Calculated properties

| compound | space group | method | result |
|---|---|---|---|
| L12 NbRh3 | - | PET-OMAD-S (machine-learned potential) | bulk modulus 249 GPa |
| LiNiH2 | P4/mmm | GGA-PBEsol | density of states within about 0.4 eV of the Fermi level 0.211 states/eV per atom; shear modulus (Hill average) 71.92 GPa; Young's modulus (Hill average) 179.7 GPa; highest zone-centre vibration of the computed cell 1253 cm⁻¹; energy of mixing from NiH and LiH in the Fm-3m structure 5.833 meV/atom; Poisson's ratio (Hill average) 0.249 |